- reaction Rh(acac)3* → Rh(CH3C(O)CHC(CH2)O)(acac)2* + H* on Rh(111) precovered with 23.5 B per nm², 1.57 nm² cell, acac: acetylacetonate: r²SCAN+rVV10//rev-vdW-DF2 (remark: the same calculation in rev-vdW-DF2 missed its lab check on clean surfaces' barriers; the surface itself rearranges; the layer has a lower arrangement that the search missed; the search may have missed a lower arrangement of the layer; the slab's lower magnetic state isn't used) activation barrier from the adsorbed reactant 0.99 eV
- the reaction ZnF* → Zn* + F* on Mo(110): optB88-vdW//rev-vdW-DF2 (remark: the same calculation in rev-vdW-DF2 missed its lab check; the saddle is mainly another motion than the bond's breaking) activation barrier from the adsorbed reactant 0.04 eV
- dissociation of adsorbed CH3CCHC into adsorbed CH2CCHC and H on Ru(10-11): RPBE//rev-vdW-DF2 activation barrier from the adsorbed reactant 0.51 eV